Simulation summary

Crystal & System & Functional & Remark & Result \\
\hline
Ta$_{2}$O$_{5}$ in the amorphous state & reaction Ta-O + CH3OH → Ta-OCH3 + H-O of one molecule with one Ta-O bond, for cleavage of one 1.97 Å bond chosen for its low transition- and final-state energies, with attack on Ta bound to 6 O and the leaving O bridging 2 Ta at 171° & PBE0-D3(BJ) on r²SCAN+rVV10 geometries & a learned potential made the glass; the attacked bond doesn't fully break & calculated zone-centre energy gap of the cell at the reaction's saddle point 5.35 eV; calculated E$_{g}$(Γ) of the product cell 5.31 eV \\
amorphous H$_{12}$Si$_{108}$ (a-Si:H, 10 at.% H) & reaction Si-Si + HCl → Si-Cl + H-Si of one molecule with one Si-Si bond, scission of a representative 2.41 Å Si–Si bond, attacked end attached to 4 Si, leaving end to 4 Si at 90°, 107° and 118° relative to the scissile bond & PBE0-D3(BJ) on r²SCAN+rVV10 geometries & a learned potential made the glass; the highest of 2 saddles & calculated zone-centre energy gap of the cell at the reaction's saddle point 2.00 eV \\
HfSiO$_{4}$ in the amorphous state & reaction Si-O + CH3OH → Si-OCH3 + H-O of one molecule with one Si-O bond, at one 1.62 Å bond chosen for a low-energy saddle point, where the Si under attack has 4 O neighbours and the leaving O has 1 Si and 2 Hf, its other bonds lying at 93° and 171° to this one & r²SCAN+rVV10 & a learned potential made the glass & calculated zone-centre energy gap of the cell prior to the molecule's arrival 4.79 eV; calculated reactant-state energy gap of the cell at the Gamma point (molecule alongside) 4.89 eV \\
GeSe$_{2}$ in the amorphous state & reaction Ge-Se + HF → Ge-F + H-Se of one molecule with one Ge-Se bond, at one Ge–Se–Ge linkage of 79°, 2.4 Å breaking bond selected for a low-energy final state, target Ge bonded to 4 Se, leaving Se to 2 Ge & PBE0-D3(BJ) on r²SCAN+rVV10 geometries & a learned potential made the glass; the highest of 2 saddles & calculated zone-centre energy gap of the cell at the reaction's saddle point 2.25 eV \\
amorphous TiSi2O6 & reaction Si-O + H2O → Si-OH + H-O of one molecule with one Si-O bond, at one 1.64 Å bond picked for a low product, with the attacked Si bonded to 4 O, and the leaving O to 1 Si and 1 Ti at an angle of 140° to the bond & PBE0-D3(BJ) on r²SCAN+rVV10 geometries & a learned potential made the glass & calculated zone-centre energy gap of the cell prior to the molecule's arrival 5.93 eV; calculated reactant-state energy gap of the cell at the Gamma point (molecule alongside) 5.45 eV; calculated zone-centre energy gap of the cell at the reaction's saddle point 5.97 eV; calculated E$_{g}$(Γ) of the product cell 6.28 eV \\